DFT results

The ligand transfer F* + B(CH3)3 → CH3* + BF(CH3)2, which hands CH3 to a top Al atom (originally bonded to 5 F) on α-AlF₃ (112̄0) surface (surface unit cell of 1.39 nm²) was studied in HSE06-D3(BJ)//r2SCAN+rVV10 (remark: not checked against measurements), where its energy of the most strongly bound state found (relative to the separated reactants) equals -0.87 eV and its reaction energy (from the most strongly bound state found to the separated products) equals 1.04 eV.
The ligand transfer F* + AlH(CH3)2 → H* + AlF(CH3)2, which hands H to a top Al atom (originally bonded to 2 O and 2 F) on F-covered amorphous Al₂O₃ (7.2 F atoms/nm²) (surface unit cell of 1.11 nm²) was studied in rev-vdW-DF2//r2SCAN+rVV10 (remark: not checked against measurements; one patch of a glass that a learned potential made; the surface is metastable, as it has a lower form), where its energy of the most strongly bound state found (relative to the separated reactants) equals -2.23 eV and its reaction energy (from the most strongly bound state found to the separated products) equals 2.03 eV.